{"formula": "TlGaSeTe", "sg": "P4mm, tetragonal", "xc": "DFT-LDA", "formation energy [eV per atom]": -0.11}
{"formula": "Na₂PO₈Br", "sg": "P3, trigonal", "xc": "DFT-LDA", "remark": "doubtful: it includes the strain energy of another functional's geometry", "formation energy [eV per atom]": -0.97}